{"formula": "alpha-Al2O3", "case": "Y–C defect pair (YAl–CAl), charge 0, spin 1/2, about C1 symmetry, nucleus: O with 4 Al at 1.85 to 1.98 Å, 2.5 Å from the atom with the most spin", "xc": "r2SCAN on HSE06 geometries", "remark": "in a test radical the isotropic part was over 25% off the all-electron value", "a_iso(¹⁷O) [MHz]": -13.2, "electron–nuclear dipolar coupling constant T for ¹⁷O (A∥ = A_iso + 2T) [MHz]": -4.25}
{"formula": "amorphous Ga-Zn oxide (Ga:Zn = 5:1)", "case": "mean spectrum of 8 random O atoms, defect-free, quenched sample 8, 1 eV broadening, energy scale calibrated to ZnO's measured peak", "xc": "LAK with a full core hole on r2SCAN geometries", "remark": "not checked against measurements; a learned potential made the glass", "σ_abs at the only O K-edge peak [Mb]": 1.05}